Calculated properties

Calculations on Fe6In2SnPb3 in Imm2, no. 44 with PET-OMat-S (machine-learned potential) (remark: not the ground state) yield an incompressibility of 71 GPa.
With vdW-DF3-opt1, we obtain for a (100) surface slab of Ba2TiSe4 (~7 Å thick, indexed on the ordered crystal's axes) (remark: doubtful: the gap is so narrow that the bands may be crossed or inverted) a theoretical band gap of 0.0 eV.